Computed values

HSE06 on r2SCAN geometries predicts that a Ga atom (bonded to 4 O; 3.15 Å from the defect) at an O vacancy holding one H (charge +1; as H on metal; the missing O was bonded to 1 In, 1 Ga and 1 Zn; nearest metals Ga at 1.8 Å, Zn at 1.9 Å, In at 2.2 Å, Zn at 3.2 Å and Ga at 3.2 Å) in amorphous phase of InGaZnO4 (270 K/ps quench) (remark: such values missed their lab check; a learned potential made the glass; the sign means little, as η is near 1) has a ⁷¹Ga quadrupole coupling constant (C_Q) of -18.5 MHz.

HSE06 on r2SCAN geometries predicts that Si3Ge in the P-4m2 structure with 12.5% Te occupancy of the Ge sublattice (1.5×10²¹ cm⁻³) (ordered alloy, periodic dopants in charge state q = 0, undoped lattice parameters from r2SCAN, w/o SOC) (remark: this method missed its lab check) has a m*_e,opt of the undoped host in the RBA at matched carrier density of 0.434 m0 and a bare plasma frequency ω_p of the pristine host under rigid-band n-type doping to the same carrier density of 3.10 eV.

LAK on r2SCAN geometries gives an O atom (bonded to 1 Ga and 2 Zn at 1.80 to 2.02 Å) in a-GaZnO (Ga:Zn = 1:2) (defect-free, melt-quenched sample 2) (remark: such values missed their lab check; a learned potential made the glass) a C_Q(¹⁷O) of 4.71 MHz.

DD-PBE0 on HSE06 geometries gives a substitutional Cl atom (Cl_{C}) in cubic diamond (carbon) (charge +1, spin 1, about C2v symmetry) a total spin population on the C atoms of 1.71 electrons and a total spin population on the Cl atoms of 0.29 electrons.

r²SCAN gives an In atom (bonded to 5 O; 3.92 Å from the defect) at an O vacancy (charge 0; the missing O was bonded to 1 In and 3 Zn; nearest metals In at 1.9 Å, Zn at 2.0 Å, Zn at 2.5 Å, Zn at 2.6 Å and Zn at 3.3 Å) in a-InZnO (In:Zn = 1:2) (remark: not checked against measurements; a learned potential made the glass; the structure isn't a minimum in HSE06; includes a lasting rearrangement of the glass; with the core hole its sign may differ) a ΔE_B(In 1s, initial state) with respect to the pristine-film In average of 0.43 eV and an In 1s binding energy shift in the initial-state approximation, relative to the same atom without the defect of 0.05 eV.

HSE06 on r2SCAN geometries gives an O atom (bonded to 1 In and 3 Zn; 3.25 Å from the defect) at interstitial H (charge -1; as a hydroxyl; nearest metals Ga at 2.4 Å, Zn at 2.4 Å, Zn at 2.6 Å, Zn at 2.7 Å and Zn at 2.9 Å) in amorphous indium gallium zinc oxide with an atomic ratio of In:Ga:Zn = 2:1:2 (remark: such values missed their lab check; a learned potential made the glass; metals trap two of the electrons, and in HSE06 such forms are almost never as stable as charge +1; includes a lasting rearrangement of the glass) a C_Q(¹⁷O) of 4.23 MHz.

r2SCAN on HSE06 geometries predicts that C at an interstitial site (C_{i}) in silicon (Si) (charge -1, spin 1/2, about Cs symmetry, nucleus: Si with 1 C at 1.76 Å and 2 Si at 2.28 Å, with the most spin) has an atomic spin population (Voronoi partitioning) of 0.375 electrons.

HSE06 on r2SCAN geometries gives an O atom (bonded to 3 In and 1 Zn; 2.64 Å from the defect) at interstitial H (charge -1; as a hydroxyl; nearest metals Zn at 2.3 Å, In at 2.5 Å, In at 2.6 Å, In at 2.6 Å and In at 2.8 Å) in amorphous indium gallium zinc oxide with an atomic ratio of In:Ga:Zn = 4:1:1 (remark: such values missed their lab check; a learned potential made the glass; it may ionize in a larger cell; metals trap two of the electrons, and in HSE06 such forms are almost never as stable as charge +1) a C_Q(¹⁷O) of 3.31 MHz.

r²SCAN gives Si-substituted GaN (P63mc, N-site dopant fraction 1.39%, dopant density 6.1×10²⁰ cm⁻³) (periodically doped with neutral impurities, r2SCAN cell parameters from before doping) (remark: not checked against measurements) a mean lattice strain Δa/a on cell relaxation of 0.347 %, a relative c-axis expansion expected on cell optimization of 0.476 %, a basal-plane strain upon cell relaxation of 0.282 %, a lattice strain Δa/a_0 normalised by the number of dopant atoms per unit volume of 5.68 Å3 and a calculated change in E_g due only to the lattice strain from the dopants of -0.076 eV.

LDA predicts that Ti-doped polar orthorhombic Hf0.5Zr0.5O2 (Pca2₁) with Ti on 6.25% of cation sites (film constrained in plane to the (111) net of the polar phase, biaxially strained by -1%, own lowest-energy orientation, alloy modeled by one Hf15Zr15Ti2O64 SQS) (remark: not checked against measurements) has a shortest edge length of the pseudo-cubic unit cell of 4.957 angstrom, a median of the three pseudocubic lattice parameters of 4.980 angstrom and a longest pseudocubic lattice parameter of 5.163 angstrom.

transition-state theory on r2SCAN+rVV10 gives the reaction O-H* + Ru(EtCp)(NC4H4) → O-Ru(EtCp)* + pyrrole (Ru(EtCp)(NC4H4) = (ethylcyclopentadienyl)(pyrrolyl)ruthenium) on methyl-terminated amorphous SiO2 with residual OH (2.8 Si-CH3 and 1.4 OH per nm²), a model of SiOCH (1.45 nm² periodic slab, gas held at 10 Pa) (remark: not checked against measurements; one patch of a glass that a learned potential made; the slab may have a lower form) an Arrhenius activation energy for desorption of the gaseous product at 250 °C of 1.20 eV, a log10 of the prefactor of desorption of the gaseous product in s⁻¹ at 250 °C of 17.4 and a lg(k_des/s⁻¹) for gaseous product desorption, T = 250 °C of 5.8.

HSE06 gives H_i defect in amorphous In-Zn oxide, cation ratio In:Zn = 1:5 (site-averaged) (remark: a learned potential made the glass; not checked against measurements; in r2SCAN it would probably ionise first at some sites; a larger cell would probably lower r2SCAN's barrier at some sites) a minimum single-hop migration barrier of H among metal sites, q = -1 of 0.98 eV.

CCSD(T)//ωB97X-D3(BJ) predicts that gaseous HCOOMe (name: methyl formate) (remark: not checked against measurements; the ion is at best metastable) has an adiabatic electron affinity (anion is a weakly bound complex of fragments) of -0.16 eV and an anion VDE (anion is a weakly bound complex of fragments) of 4.05 eV.

ωB97M-V//ωB97X-D3(BJ) gives gaseous Y(NH2) (name: amidoyttrium) a GS spin multiplicity of 1.

r2SCAN+rVV10 gives polar orthorhombic (Pca21) ZrO2 with N on 3.12% of the anion sites and F on 3.12% of the anion sites (stress-free, Zr32O60N2F2 cell) (remark: not checked against measurements) a one third of the trace of the optical dielectric tensor of 5.09.

PBE0-D3(BJ)//ωB97X-D3(BJ) gives the electron-attachment-induced fragmentation of vapor-phase MoHF2 into MoF2⁻ and neutral H (remark: not checked against measurements; a ground state's spin is unsure) a thermochemical reaction threshold ΔE(0 K) of 1.21 eV.

r2SCAN+rVV10//rev-vdW-DF2 gives O adatom overlayer on Co/Si-terminated CoSi2(110) (periodic surface cell of 1.21 square nanometres) (remark: not checked against measurements; the surface itself rearranges; at best metastable in rev-vdW-DF2; may be far too high, as forms that rebuild the surface were set aside) a mean energy of formation per adsorbate from O2(g) at 17.3 per nm² of -3.65 eV.

rev-vdW-DF2 gives loss of one N atom from adsorbed CH2N to the surface, forming CH2* and N*, on Si-terminated NiSi2(111) (remark: not checked against measurements) a reaction energy at infinite separation of the adsorbed species of 0.88 eV.

RPBE//rev-vdW-DF2 gives SiH3Cl(ads) → SiH2Cl(ads) + H(ads) on Si-terminated IrSi(011) (axes b < a < c) (remark: the reactant is unbound in this method, so this means little) an intrinsic activation energy of the surface step, from the adsorbed reactant of 0.08 eV.

r2SCAN + transition-state theory with r2SCAN vibrations gives AlHf in Cmcm, No. 63 (off-stoichiometric, +0.2 at.% Al) (remark: this method missed its lab check on diffusion in compounds; a lower path may exist) an activation energy for net-transport (not tracer) diffusion of Al along the a axis at 300 °C of 2.92 eV, a log10 of the mass-transport (non-tracer) diffusion coefficient of Al along the a axis in cm²/s at 100 °C of -41.6, a log10 of the mass-transport (non-tracer) diffusion coefficient of Al along the a axis in cm²/s at 300 °C of -27.8, a log10 of the mass-transport (non-tracer) diffusion coefficient of Al along the a axis in cm²/s at 400 °C of -24.0, an Arrhenius prefactor of the a-axis net-transport (non-tracer) diffusivity of Al of 0.008 cm²/s and an activation volume for net-transport (non-tracer) diffusion of Al along the a axis of 0.11 atomic volumes.

r²SCAN gives O segregated to the coincidence interface between Rh(111) and N-terminated wurtzite AlN(000-1) (preferred site, area per solute 0.75 nm², surface cell ratio 4:3, relative rotation 30°, residual AlN strain -0.1% / -0.1%) (remark: an idealized interface, with no sites tried inside the AlN) a smallest O-Rh spacing around the O solute of 1.96 angstrom, a Bader charge of the oxygen solute of -0.81 e and a Voronoi volume of the O solute of 12.6 Å3.

B3LYP-D4/C-PCM gives the fifth transition state in the aqueous cleavage of the Si-O bond of Si(NH2)3-OSiH3 (a cluster model of silicon oxynitride) by water (helped by H3PO4) (3 further explicit waters, etchant at 1 mol/L, associative path; at this point: Si-O forms and H transfer) a r(Si–O_leaving) of 1.640 angstrom, an imaginary-mode frequency ν_i (magnitude) of 95 cm^-1, a forming Si–O bond distance of 2.830 angstrom and a bond angle between the attacking and departing groups of 167 deg.

PBEsol on r2SCAN+rVV10 geometries gives a free-standing (112) slab of tetragonal (P42/nmc) ZrO2 with 8 cation layers (each surface loses 1 O per 37 Å² cell and gains 2 Cl per O lost, hkl referred to a 3.6 × 3.6 × 5.2 Å cell) (remark: not checked against measurements; it may have no barrier to the lower form; only metastable) a surface energy (mean of both faces, relative to the crystal and free HCl and H2O at 0 K) of 0.50 J/m2, a ΔE vs. bulk m-phase (P21/c) and free HCl and H2O at 0 K of 222.3 meV per cation, a substitution energy per O replaced with 2 Cl, relative to the clean slab, with HCl as reactant and H2O as by-product (negative if exothermic) of -2.522 eV and an abs. face-to-face vacuum-level offset of 0.00 eV.

scalar-relativistic r2SCAN predicts that an isolated pair of neutral Ne and Tc atoms (lowest electronic state found, spin-unrestricted) has a net number of unpaired electrons at 1.1 Å of 1, a net number of unpaired electrons at 1.2 Å of 3, a net number of unpaired electrons at 1.3 Å of 3, a net number of unpaired electrons at 1.4 Å of 3, a net number of unpaired electrons at 1.5 Å of 3 and a net number of unpaired electrons at 1.6 Å of 3.